Ca4Sn3O10 (I4/mmm) by MACE-MPA-0 (machine-learned potential) → formation enthalpy -2.34 eV per atom
Al2CdO4 (P-42m) by RPA@r2SCAN → formation enthalpy -2.63 eV per atom; vs experimental value: Al2CdO4 (phase not stated): formation enthalpy = -458.8 kcal/mol (298 K)
NbBi2NaSe6 (C2/m) by mBEEF (remark: doubtful: it includes the strain energy of another functional's geometry) → formation enthalpy -0.45 eV per atom
TaMo3Rh2Co2 (Fmm2) by DFT-PBEsol → formation enthalpy -0.14 eV per atom
In2Au2C3 (R3m) by DFT-PBEsol → formation enthalpy 1.36 eV per atom
C7H9N (Fdd2) by vdW-DF-cx (remark: doubtful: it includes the strain energy of another functional's geometry) → formation enthalpy 0.00 eV per atom
Hf2BiKO6 (R3) by DFT-HSE06 (remark: doubtful: two programs disagree under PBEsol) → formation enthalpy -2.80 eV per atom
SnSc6Te10 (R-3m) by rVV10 → formation enthalpy -1.03 eV per atom
Li2SiWO6 (R3) by DFT-HSE06 → formation enthalpy -2.33 eV per atom
ordered Mg0.5Hg0.5S (P3m1) by MACE-MPA-0+D3(BJ) (machine-learned potential) → formation enthalpy -0.85 eV per atom
Al4RhRu2 (R-3m) by DFT-HSE06 → formation enthalpy -0.79 eV per atom
RhKGeS4 (Imma) by SCAN (remark: doubtful: it includes the strain energy of another functional's geometry) → formation enthalpy -0.58 eV per atom
In3Ga2N2Sb3 (C2) by DFT-PBEsol → formation enthalpy 0.01 eV per atom
Cu2Pt3Al2 (R3m) by DFT-PBEsol → formation enthalpy -0.37 eV per atom
Ta3FePt (Cmme) by DFT-HSE06 (remark: doubtful: it includes the strain energy of another functional's geometry) → formation enthalpy -0.30 eV per atom
Ni7V (P-6m2) by DFT-HSE06 (remark: doubtful: a missing or small moment may come from starting with too little spin, or none) → formation enthalpy 0.12 eV per atom
Ti2VSi2 (P4/mbm) by revTPSS (remark: doubtful: it includes the strain energy of another functional's geometry) → formation enthalpy -0.81 eV per atom
Nb2CSe2 (P-3m1) by rVV10 → formation enthalpy -0.76 eV per atom
Al5Pt2Ti (I4/mmm) by DFT-PBEsol → formation enthalpy -0.70 eV per atom
RuCuAl4 (C2/m) by revTPSS (remark: doubtful: it includes the strain energy of another functional's geometry) → formation enthalpy -0.35 eV per atom
Ga2SrAs2 (R-3m) by DFT (LDA) → formation enthalpy -0.71 eV per atom
Hf3Ga2 (P4/mbm) by SevenNet-l3i5 (machine-learned potential) → formation enthalpy -0.48 eV per atom
Sn2CdBi2 (I4/mmm) by DFT (LDA) → formation enthalpy 0.19 eV per atom
PbB2Te4 (I422) by vdW-DF-cx (remark: doubtful: it includes the strain energy of another functional's geometry) → formation enthalpy 0.14 eV per atom